Calculated properties

Task: estimate the r2SCAN+U shifted to the HSE06 gap result for CeNbO4 [C2/c].
Answer: lowest photon energy with direct absorption coefficient α_dir ≥ 1 μm⁻¹ 3.07 eV, calculated absorption onset energy minus bandgap 0.16 eV, lowest photon energy with direct absorption coefficient α_dir ≥ 10 μm⁻¹ 6.19 eV, α at 589 nm (direct transitions only) 0.00 per μm and photovoltaic efficiency limit of a 0.5 μm film from direct optical transitions 3.7 %

Q: What does r2SCAN+rVV10 give for C₁₂H₁₇NOZn [P1̄, no. 2]?
A: The G is 5.4 GPa, the Young's modulus is 14.0 GPa, the Poisson's ratio is 0.29, the ρ is 1.53 g/cm^3, the bulk modulus is 10.8 GPa and the universal anisotropy index A^U is 1.4.

Task: estimate the r2SCAN+rVV10 result for C₁₆H₁₂O₃ [P2₁, no. 4].
Answer: ΔHf -0.2 eV atom⁻¹

Task: estimate the DFT (r2SCAN) result for ruthenium-99 Mössbauer spectra of Sc₆RuZn₅ [Cmmm, no. 65].
Answer: Ru isomer shift δ (vs. Ru metal) 0.07 mm/s and nuclear quadrupole coupling constant of ruthenium -0.02 mm/s